Simulation summary

hydroxylated α-cristobalite SiO₂(101) (single silanols, 4.9 OH/nm²), C atom (in C9H24HfN3O3; bonded to 3 H and N; one of 3 alike) of the adsorbed product of the step O-Hf(NEtMe)3* + O3 → O-Hf(NEtMe)2(NMeCHMe-OOOH)* (earlier: Hf(NEtMe)4 binds at O-H and loses NEtMe as HNEtMe), adsorbed at a surface density of 0.61 × 10¹⁴ per cm²
functional: r2SCAN+rVV10
remark: the product may have lower forms
length of the shortest carbon–hydrogen bond: 1.09 angstrom
maximum C–H bond length: 1.10 angstrom
internuclear distance of the carbon-nitrogen bond: 1.45 angstrom
Δz above the uppermost heavy atom of the adsorbate-free surface: 3.2 angstrom